{"formula": "the reaction Al(C2H5)2(EtCp)* → Al(C2H5)(EtCp)* + C2H5* on Al/Ir-terminated IrAl(110)", "xc": "rev-vdW-DF2", "remark": "this method missed its lab check", "reaction barrier measured from the adsorbed reactant [eV]": 0.52, "E_a,app (from the gas-phase reactant) [eV]": -2.83}
{"formula": "reaction Ru(C6H6)(chd)* → Ru(cyclo[CCHCHCHCHCH])(chd)* + H* on Ru(0001) precovered with 7.5 H per nm²", "case": "1.59 nm² cell, chd: 1,3-cyclohexadiene", "xc": "r²SCAN+rVV10//rev-vdW-DF2", "remark": "the same calculation in rev-vdW-DF2 missed its lab check on clean surfaces' barriers", "reaction barrier measured from the adsorbed reactant [eV]": 0.90, "ΔE_a,app (covered − clean), with gas-phase reference states [eV]": 0.32}
{"formula": "decomposition CH3N(C)CH2* → CH2N(C)CH2* + H* over Ni-terminated δ-Ni2Si(100), indexed with b < a < c", "xc": "rev-vdW-DF2", "remark": "this method missed its lab check", "reaction barrier measured from the adsorbed reactant [eV]": 0.87}
{"formula": "reaction Ru(C6H6)(chd)* → Ru(cyclo[CH2CHCHCHCHCH])(C6H6)* + H* on Al-terminated RuAl(100)", "case": "chd: 1,3-cyclohexadiene", "xc": "rev-vdW-DF2", "remark": "this method missed its lab check; the barrier may be too low, as DFT didn't follow the whole path", "reaction barrier measured from the adsorbed reactant [eV]": 0.76, "E_a,app (from the gas-phase reactant) [eV]": 0.12}
{"formula": "CH3CC* → CH2CC* + H* on the Si-terminated (10-11) surface of hexagonal MoSi2", "xc": "optB88-vdW//rev-vdW-DF2", "remark": "the same calculation in rev-vdW-DF2 missed its lab check", "reaction barrier measured from the adsorbed reactant [eV]": 1.47}
{"formula": "CH3CO* → CH2CO* + H* on Ir(211)", "xc": "r²SCAN+rVV10//rev-vdW-DF2", "remark": "the same calculation in rev-vdW-DF2 missed its lab check", "reaction barrier measured from the adsorbed reactant [eV]": 0.93}
{"formula": "SiH2OCH(CH2N(CH3)2)(CH3)* → SiHOCH(CH2N(CH3)2)(CH3)* + H* on the Cu(111) surface", "xc": "rev-vdW-DF2", "remark": "this method missed its lab check", "reaction barrier measured from the adsorbed reactant [eV]": 0.17}
{"formula": "Si3H8(ads) → SiH3SiH2SiH2(ads) + H(ads) on TiSi(210) (Si termination, b < c < a setting)", "xc": "r²SCAN+rVV10//rev-vdW-DF2", "remark": "the same calculation in rev-vdW-DF2 missed its lab check; an adsorbate has partly split; it probably has a faster way to split", "reaction barrier measured from the adsorbed reactant [eV]": 0.17}
{"formula": "Al(CH3CH(CH2)CH3)(acac)* decomposition to Al(CH3CH(CH2)CH3)* + acac* over CoAl(110) (Al/Co-terminated)", "case": "acac: acetylacetonate", "xc": "rev-vdW-DF2", "remark": "this method missed its lab check; the program warned about an electronic state; the saddle has no imaginary mode on a rigid slab; DFT didn't follow the whole path", "reaction barrier measured from the adsorbed reactant [eV]": 0.83}
{"formula": "reaction Sc(MeCp)2* → Sc(MeCp)* + (MeCp)* on Al/Sc-terminated Al3Sc(111)", "xc": "rev-vdW-DF2", "remark": "this method missed its lab check; DFT didn't follow the whole path", "reaction barrier measured from the adsorbed reactant [eV]": 0.54}
{"formula": "Mo(NH2)F6* → Mo(NH2)F5* + F* on the Mo/N-terminated β-Mo2N(001) surface", "xc": "rev-vdW-DF2", "remark": "this method missed its lab check; the program warned about an electronic state", "reaction barrier measured from the adsorbed reactant [eV]": 0.15}
{"formula": "CCC* dissociation to C2* and C* over Si-terminated tetragonal WSi2 (112)", "xc": "RPBE//rev-vdW-DF2", "remark": "the surface itself rearranges", "reaction barrier measured from the adsorbed reactant [eV]": 1.98}
{"formula": "reaction Ni(CH2CHCH2)(Cp)* → Ni(cyclo[CCHCHCHCH])(CH2CHCH2)* + H* on Al/Ni-terminated NiAl(110) precovered with 2.1 CH2CHCH2 per nm²", "case": "0.94 nm² cell", "xc": "rev-vdW-DF2", "remark": "this method missed its lab check on clean surfaces' barriers", "reaction barrier measured from the adsorbed reactant [eV]": 1.19, "E_a,app (from the gas-phase reactant) [eV]": 0.48, "ΔE_a,app (covered − clean), with gas-phase reference states [eV]": 0.29}
{"formula": "reaction Rh(cod)(Cp)* → Rh(cyclo[CCHCHCHCH])(cod)* + H* on Rh(111) precovered with 1.3 (Cp) per nm²", "case": "1.57 nm² cell, cod: 1,5-cyclooctadiene", "xc": "optB88-vdW//rev-vdW-DF2", "remark": "the same calculation in rev-vdW-DF2 missed its lab check on clean surfaces' barriers", "reaction barrier measured from the adsorbed reactant [eV]": 0.21, "ΔE_a,app (covered − clean), with gas-phase reference states [eV]": 0.05}
{"formula": "the reaction CH2C* → CHC* + H* on Al/Rh-terminated RhAl(110)", "xc": "r²SCAN+rVV10//rev-vdW-DF2", "remark": "the same calculation in rev-vdW-DF2 missed its lab check", "reaction barrier measured from the adsorbed reactant [eV]": 0.86}
{"formula": "reaction AlH2(CH3CH(CH3)O)* → AlH2* + CH3CH(CH3)O* on Al-terminated γ-TiAl(110)", "xc": "rev-vdW-DF2", "remark": "this method missed its lab check", "reaction barrier measured from the adsorbed reactant [eV]": 0.52, "E_a,app (from the gas-phase reactant) [eV]": -1.85}